## amorphous InGaZnO4, 96 O atoms, defect-free, quenched sample 3
DFT-r2SCAN results
remark: not checked against measurements; a learned potential made the glass
mean initial-state O 1s binding-energy shift (of the 5 bonded to 2 In and 2 Zn, relative to the mean of all): -0.22 eV
mean initial-state O 1s binding-energy shift (of the 8 bonded to 3 In and 1 Zn, relative to the mean of all): 0.07 eV
mean initial-state O 1s binding-energy shift (of the 11 bonded to 1 In and 2 Ga, relative to the mean of all): 0.09 eV
mean initial-state O 1s binding-energy shift (of the 4 bonded to 1 In, 2 Ga and 1 Zn, relative to the mean of all): 0.10 eV
mean initial-state O 1s binding-energy shift (of the 11 bonded to 1 In, 1 Ga and 1 Zn, relative to the mean of all): -0.18 eV
mean initial-state O 1s binding-energy shift (of the 14 bonded to 1 In, 1 Ga and 2 Zn, relative to the mean of all): 0.17 eV

## amorphous In-Ga-Zn-O (In:Ga:Zn = 1:3:6), 13 O atoms (those within 4 Å of the defect) at an O vacancy holding one H (charge +1; as H on metal; the missing O was bonded to 2 Ga and 1 Zn; nearest metals Ga at 1.8 Å, Zn at 2.3 Å, Ga at 2.3 Å, Zn at 3.1 Å and Ga at 3.1 Å)
DFT-r2SCAN results
remark: not checked against measurements; a learned potential made the glass; without the cell's charged background, about 0.2 eV higher per unit of positive charge
mean initial-state O 1s binding-energy shift (relative to the same atoms without the defect): 0.12 eV